DFT results

AM05 predicts that hafnium incorporated on the aluminum sublattice in B2 NiAl [Pm-3m, #221] (12.5% Hf doping) has an electronic density of states near the Fermi level (within about 0.4 eV) of 0.492 states/eV per atom.

r2SCAN+SOC gives tetragonal Ta₂Al [I4₁/amd, #141] an electronic density of states near the Fermi level (within about 0.4 eV) of 0.477 states/eV per atom.

DFT (PBEsol) predicts that a (100) film of Pb₄CdTe₅ (film thickness ~8 Å, {322}-oriented with respect to the parent cubic axes) has an ionization potential of 4.59 eV.

r2SCAN+rVV10 predicts that cobalt incorporated on the silver sublattice in orthorhombic NaAgO [Cmme, #67] (1 out of 8) has a M_tot per cell of 2 Bohr magnetons and a maximum spin magnetic moment on a single atom of 1.806 Bohr magnetons.